First-principles data

| formula | case | functional | remark | result |
|---|---|---|---|---|
| amorphous InGaZnO_x (In/Ga/Zn molar ratio 3/2/1) | O atom (bonded to 4 In; 3.47 Å from the defect) at interstitial H (charge -1; as H on metal; nearest metals In at 1.9 Å, In at 1.9 Å, Zn at 2.7 Å, In at 3.2 Å and In at 3.3 Å) | HSE06 on r²SCAN geometries | such values missed their lab check; a learned potential made the glass; usually not the lowest form at this charge | ¹⁷O NMR quadrupolar coupling parameter C_Q -2.26 MHz |
| polar orthorhombic (Pca21) ZrO2 with Ca on 3.12% of the cation sites and compensating vacancies on 1.56% of the O sites | (001) thin film, in-plane biaxial strain +3%, one Zr31CaO63 quasirandom supercell, homogeneous ferroelectric switching along the polar/spacer layer-exchange path | HSE06 on r²SCAN+rVV10 geometries | - | calculated energy gap (at the transition state) 5.0 eV |
| ligand-dissociation step Mo(cyclo[C(CHCH3)CHCHCHCHCH])* ⟶ Mo* + cyclo[C(CHCH3)CHCHCHCHCH]* at the Mo(321) surface | - | harmonic transition-state theory on r²SCAN+rVV10//rev-vdW-DF2 | the same calculation in rev-vdW-DF2 missed its lab check on barriers; no saddle, as the path falls straight to the products | log10 k_f(200 °C) in s⁻¹ 11.1; log10 k_f(300 °C) in s⁻¹ 11.4; log10 k_f(400 °C) in s⁻¹ 11.6; log₁₀(k_−1/s⁻¹), reverse step, per site with θ = 1 for each reacting adsorbate, T = 300 °C 8.3 |
| the gas-phase reaction ZnCl2 + H2O → ZnCl(OH) + HCl | - | ωB97M(2)//ωB97M-V | not checked against measurements; the saddle lies below the separated products; the barrier from the reactants' complex may be much higher | single-step enthalpy of the transition state relative to separated reactants at 298 K 54.8 kJ mol⁻¹ |